Crystal, Symmetry, Functional, Stiffness constant D in the magnon dispersion E = Dq² [meV Å²], Exchange stiffness coefficient [pJ/m]
SrPtRuO6, P312, DFT-r2SCAN, 191, 1.2